DFT results

| Compound | Symmetry | System | Method | Remark | a_iso(²⁷Al) [MHz] | ²⁷Al dipolar hyperfine coupling b (A∥ = a_iso + 2b) [MHz] |
|---|---|---|---|---|---|---|
| wurtzite AlN | P63mc | (Sc_Al + Si_Al) complex, charge 0, spin 1/2, about C1 symmetry, nucleus: Al with 4 N at 1.86 to 1.91 Å, 5.29 Å from the atom with the most spin | HSE06 | the isotropic part lacks core polarization | 31.1 | 1.52 |
| α-Al2O3 | - | Ir_Al center, charge +3, spin 3/2, about C3 symmetry, nucleus: Al with 6 O at 1.78 to 2.12 Å, 2.92 Å from the atom with the most spin, mean of 3 alike | DD-PBE0 on HSE06 geometries | the isotropic part lacks core polarization | 1.97 | 0.94 |
| 4H-SiC | P63mc | Al on Si's site next to Si on C's site, 4H polytype, charge 0, spin 1/2, on the quasi-cubic site of C and the quasi-cubic site of Si, about C3v symmetry, nucleus: Al with 3 C at 1.93 Å and 1 Si at 2.36 Å, part of the defect, 2.36 Å from the atom with the most spin | PBEsol on HSE06 geometries | the isotropic part lacks core polarization | 0.08 | 15.2 |
| ZrHfO4 | Pc | (Al_Zr + Ga_Hf) complex, polar orthorhombic phase, Hf and Zr in alternate (001) planes, charge -1, spin 1/2, about C1 symmetry, nucleus: Al with 6 O at 1.92 to 2.00 Å, part of the defect, 1.95 Å from the atom with the most spin | DD-PBE0 on HSE06 geometries | this charge is never the stable one; the isotropic part lacks core polarization | -24.1 | 1.03 |